Computed values

protonolysis reaction Ti(OH)2I2(g) + H2O(g) → Ti(OH)3I(g) + HI(g) by ωB97M-V//ωB97X-D3(BJ) (remark: this method missed its lab check on activation energies) -> activation enthalpy at 298 K (from separated reactants, singlet path) 15.4 kJ/mol
4H-SiC (P6_3mc, hexagonal), substitutional gallium impurity at the silicon site neighboring a carbon self-interstitial, 4H polytype, charge 0, spin 1/2, on the quasi-cubic site of Si, about Cs symmetry, nucleus: Ga with 5 C at 1.96 to 2.21 Å, part of the defect, 2.2 Å from the atom with the most spin by HSE (remark: the isotropic part lacks core polarization) -> principal ⁶⁹Ga hyperfine value (smallest in size) -4.87 MHz, principal ⁶⁹Ga hyperfine value (middle in size) -7.27 MHz, principal ⁶⁹Ga hyperfine value (largest in size) -10.4 MHz
amorphous In-Ga-Zn-O (In:Ga:Zn = 3:2:1), O atom (bonded to 2 In and 1 Ga; 3.64 Å from the defect) at interstitial H (charge -1; as H on metal; nearest metals Zn at 1.6 Å, In at 1.9 Å, In at 2.8 Å, Ga at 3.1 Å and In at 3.4 Å) by HSE06 on r2SCAN geometries (remark: such values missed their lab check; a learned potential made the glass; usually not the lowest form at this charge; includes a lasting rearrangement of the glass) -> quadrupole coupling C_Q of ¹⁷O 5.25 MHz
the reaction Al(CH3CH(CH2)CH3)3* → Al(CH3CH(CH2)CH3)2* + CH3CH(CH2)CH3* on Al/Sc-terminated Al3Sc(111) precovered with 2.0 acac per nm², 2.03 nm² cell, acac: acetylacetonate by RPBE//rev-vdW-DF2 (remark: the layer rearranges into a higher form than its reference, and a lower one may exist; it binds differently on the clean surface; the top lies below the separated reactants or products) -> energy of the transition state less that on the clean surface, both relative to the gas 1.18 eV
Ti5Si3 (P6_3/mcm, hexagonal), substitutional rhodium impurity at the silicon site by r²SCAN (remark: not checked against measurements) -> solution energy (against bulk Rh and bulk Si) 1.22 eV
AlN, substitutional yttrium impurity at the aluminum site neighboring a vacant aluminum site, charge 0, spin 3/2, about Cs symmetry, nucleus: N with 3 Al at 1.87 to 1.89 Å, with the most spin, mean of 2 alike by HSE -> net p spin on the atom (in its PAW sphere) 0.514 electrons
ZrSiO4 with an amorphous structure, reaction Si-O + NH3 → Si-NH2 + H-O of one molecule with one Si-O bond, at one 1.64 Å bond picked for a low transition state, with the attacked Si bonded to 4 O, and the leaving O to 1 Si and 2 Zr at angles of 100° and 137° to the bond, at the transition state by r2SCAN+rVV10 (remark: a learned potential made the glass; other bonds change too) -> imaginary wavenumber with the rest of the glass held still 471 cm-1, distance from the attacked Si to the leaving O 2.84 Å, distance from the attacked Si to the molecule's N 1.79 Å, distance from the molecule's N to the transferred H 1.22 Å, distance from the leaving O to the transferred H 1.28 Å
Ga-Zn-O in the amorphous phase (Ga:Zn at. ratio 5:1), O vacancy with one H 2.9 Å away (charge 0; as H on metal; the missing O was bonded to 3 Ga; the metals nearest to the vacant site are Ga at 1.7 Å, Ga at 1.8 Å, Ga at 2.2 Å, Ga at 3.4 Å and Ga at 3.4 Å) by HSE (remark: not checked against measurements; a learned potential made the glass) -> energy relative to the mean of the two neighbouring charge states (positive if this form is never stable) 1.20 eV
NH-decorated O vacancy near the interface of orthorhombic HfO2(100) on an amorphous SiO2 layer, at a depth of 0.3 Å in orthorhombic HfO2, measured from interface 1 by r²SCAN (remark: one site in one model; not checked against measurements) -> passivation reaction energy (negative if exothermic) exchanging atoms with N2 molecules and H2 molecules (Fermi level at mid-gap of orthorhombic HfO2) -1.92 eV, passivation reaction energy (negative if exothermic) from NH3, releasing H2 (Fermi level at mid-gap of orthorhombic HfO2) -0.93 eV
gaseous Hf(OMe)4(SMe2), name: (dimethyl sulfide)tetramethoxohafnium by ωB97M-V//ωB97X-D3(BJ) (remark: not checked against measurements; spin-contaminated) -> anion vertical detachment energy (the anion is in loosely held pieces) 3.82 eV
alpha-Al2O3 (R-3c, rhombohedral), substitutional gallium impurity at the aluminum site neighboring copper at an interstitial site, charge +3, spin 1, about C1 symmetry, nucleus: O with 4 Al at 1.91 to 2.13 Å and 1 Cu at 1.92 Å, 1.92 Å from the atom with the most spin by HSE -> isotropic ¹⁷O hyperfine coupling a -18.6 MHz, axial ¹⁷O hyperfine coupling b (A∥ = a + 2b) -14.7 MHz, quadrupole coupling eQVzz/h of ¹⁷O -3.35 MHz, field-gradient asymmetry η 0.85, net spin on the atom (in its Voronoi cell) 0.155 electrons, net s spin on the atom (in its PAW sphere) 0.006 electrons
gas-phase silylation reaction CrO2Cl2 + Si2Cl6 → CrO2(SiCl3)Cl + SiCl4 by transition-state theory with Eckart tunneling on ωB97M-V//ωB97X-D3(BJ) (remark: not checked against measurements) -> log10 of the rate constant in cm³ molecule⁻¹ s⁻¹ (100 °C, high-pressure limit) -46.6, log10 of the rate constant in cm³ molecule⁻¹ s⁻¹ (200 °C, high-pressure limit) -40.1, log10 of the rate constant in cm³ molecule⁻¹ s⁻¹ (300 °C, high-pressure limit) -35.7, log10 of the rate constant in cm³ molecule⁻¹ s⁻¹ (400 °C, high-pressure limit) -32.7
reaction SiH2Cl2* → SiHCl2* + H* on Si-terminated NiSi2(111) precovered with 5.2 CH2CHCH2 per nm², lateral cell area: 1.15 nm² by harmonic transition-state theory on RPBE//rev-vdW-DF2 (remark: the surface itself rearranges; the layer has a lower arrangement that the search missed; the barrier may be too high, as the path starts above the reactants' lowest state; the layer rearranges into a higher form than its reference, and a lower one may exist; the search may have missed a lower arrangement of the layer; the reactant is unbound in this method, so this means little) -> log10 of the forward rate constant in s⁻¹ (200 °C) -17.7, log10 of the forward rate constant in s⁻¹ (300 °C) -12.6, log10 of the forward rate constant in s⁻¹ (400 °C) -9.0
Ge4SeS3 (P-1), Cr on Ge's site, an ordered alloy, on the 2i site with 2 S + 1 Se neighbours at a mean 2.48 Å by HSE (remark: a charge may not be stable; this method missed its lab check on levels) -> emission width at 300 K (hole capture at charge -1) 0.31 eV
P42/nmc tetragonal HfO2 containing 6.25% yttrium and 6.25% tantalum on the metal sites, epitaxially strained to the (001) plane of the polar phase at 0% biaxial strain, in its own lowest-energy orientation, single Hf28Y2Ta2O64 SQS by r²SCAN (remark: the same calculation in r2SCAN+rVV10 missed its lab check; the tetragonal cell is distorted, and is tetragonal only on average) -> energy relative to the polar Pca21 film 57.3 meV per formula unit
the transition state for diffusion of H into the Al-terminated θ-CuAl2(001) surface, 1.4 H atoms/nm², between its most stable site on the surface and that up to 2.15 Å deep by rev-vdW-DF2 -> largest displacement of a host atom 0.40 Å, strain energy of the host lattice 0.35 eV
one Ti atom on free-standing pristine monolayer 1H-MoS2, at 6% biaxial tension by HSE06+rVV10 on r2SCAN+rVV10 geometries (remark: not checked against measurements; may not be converged; a trap on the path costs more to leave; the highest hop lies on one face, not in the crossing) -> barrier to pass through the sheet from where it lands 0.44 eV
diffusion of the pair of substitutional Si and a vacancy on Al sites along the Σ5 (310)[001] symmetric tilt grain boundary in CsCl-type RhAl by r²SCAN (remark: not checked against measurements) -> migration barrier (along [001]) 1.35 eV, migration barrier (along [1-30]) 3.54 eV, migration barrier in the easiest direction minus the bulk's -1.00 eV, migration barrier in the easiest direction minus the bulk's, plus the segregation energy -1.67 eV
surface reaction CH3CH2OH_ads → CH3CH2O_ads + H_ads on Rh(111) with 3.0 × 10¹⁴ cm⁻² of preadsorbed PF3, lateral cell area: 1.01 nm² by RPBE//rev-vdW-DF2 (remark: the reactant is unbound in this method, so this means little) -> activation barrier from the adsorbed reactant 0.93 eV
missing Si atom close to the Si3N4/Si(111) heterointerface, site bonded to 1 N + 3 Si, 0.7 Å into Si from interface 1 by HSE (remark: one site in one model; the defect moves or rebonds away from this site; includes a wider rearrangement of the stack; this method missed its lab check; includes rebonding) -> vertical level above valence band of Si (charge +2 to +1) 1.07 eV, relaxation energy after the vertical transition (charge +2 to +1) 0.62 eV, vertical level above valence band of Si (charge +1 to +2) -0.17 eV, relaxation energy after the vertical transition (charge +1 to +2) 0.62 eV, mass-weighted displacement ΔQ between the charge states (+2/+1) 4.3 amu^½ Å
Si(NH2)F2-N(SiH3)2 (silicon nitride cluster model) + H3PO4 in water at the first intermediate of Si-N cleavage, 3 further explicit waters, etchant at 1 mol/L, associative path; at this point: adduct by ωB97M-V/SMD//B3LYP-D4 -> Si-O Wiberg bond order (new bond) 0.42
TaN (P-6m2, hexagonal), substitutional cadmium impurity at the nitrogen site, chemical-potential range limited by precipitation of the pure elements or by vacancies forming spontaneously, without other compounds as competing phases by optB86b-vdW on r2SCAN geometries (remark: not checked against measurements; a structure wasn't relaxed in its final electronic state; may not be converged with the cell's size) -> solution energy (Ta-rich, Cd from bulk Cd) 10.82 eV, solution energy (N-rich, Cd from bulk Cd) 13.49 eV
(2×1) Ge(100) with H on every dimer atom, one each, etch step (*Ge)GeF3 + F(g) → *Ge• + GeF4(g) (F• breaking the last Ge-Ge back bond; once the site has reacted with 2 HF), A = 1.28 nm² per surface cell by HSE06-D3(BJ)//r2SCAN+rVV10 (remark: not checked against measurements; its electronic state is in doubt) -> reaction energy (from the separated reactants to the adsorbed products, before desorption) -2.79 eV, desorption energy of the gaseous product 0.38 eV
In-Zn-O in the amorphous phase (In:Zn at. ratio 2:1), O atom (bonded to 3 In and 1 Zn; 3.06 Å from the defect) at interstitial H (charge -1; as H on metal; nearest metals In at 1.9 Å, In at 2.0 Å, In at 2.2 Å, In at 3.0 Å and Zn at 3.3 Å) by LAK on r2SCAN geometries (remark: such values missed their lab check; a learned potential made the glass; usually not the lowest form at this charge; includes a lasting rearrangement of the glass; the sign means little, as η is near 1) -> quadrupole coupling C_Q of ¹⁷O -2.87 MHz